Calculations on ZnLiAu4Cd2Ba2 (C222) with PET-MAD-S 1.6 (machine-learned potential) yield a Voigt–Reuss–Hill shear modulus of 15.04 GPa, a Young's modulus (Voigt–Reuss–Hill average) of 41.29 GPa, a Poisson's ratio (Hill) of 0.373, a longitudinal wave speed cL in a polycrystal of 2.845 km/s, a polycrystalline shear wave velocity of 1.281 km/s and a θD from the mean sound velocity of 147.8 K.

With PET-OMat-S (machine-learned potential), we obtain for MoWSiGe3 (Amm2) a Voigt–Reuss–Hill shear modulus of 131.2 GPa, a Young's modulus (Voigt–Reuss–Hill average) of 312.5 GPa, a Poisson's ratio (Hill) of 0.191, a longitudinal wave speed cL in a polycrystal of 5.941 km/s, a polycrystalline shear wave velocity of 3.670 km/s and a θD from the mean sound velocity of 489.3 K.